Calculated properties

## TiSnPt2Se8 [Cm]
r2SCAN+D3(BJ) results
formation energy: -0.63 eV/atom

## Y2Te3 [Fddd]
HSE results
formation energy: -1.71 eV/atom

## montroydite (HgO) [Pnma]
mBEEF results
remark: doubtful: it includes the strain energy of another functional's geometry
formation energy: -0.35 eV/atom
experiment: formation enthalpy -91 kJ/mol (red, orthorhombic)

## YFe4Si2 [P42/mnm]
MS-B86bl results
remark: doubtful: it includes the strain energy of another functional's geometry
formation energy: -0.36 eV/atom